DFT results

DFT-r2SCAN predicts that Pd at the coincidence heterointerface formed by Ta-terminated trigonal Ta<sub>2</sub>N(0001) and Cu(111) (Γ = 1/0.72 atoms/nm², 13:9 interface supercell, twisted by 13.9°, Ta<sub>2</sub>N lattice strained -1.2% and -1.2%) (remark: not checked against measurements; an idealized interface, with no sites tried inside the Ta2N; the conductor would break within itself first) has a free-surface segregation energy from a substitutional site in bulk Cu (negative if bound) (solute on the Cu fracture surface) of -0.20 eV. r2SCAN+rVV10 gives WCl<sub>5</sub> on fluorinated m-HfO<sub>2</sub>(001) (7.6 bridging F/nm²) (adsorbed as the whole molecule, 0.95 per square nanometre) (remark: not checked against measurements; one of several forms of this termination; the surface is metastable, as it has a lower form) an adsorption energy (negative if bound) of -1.86 eV.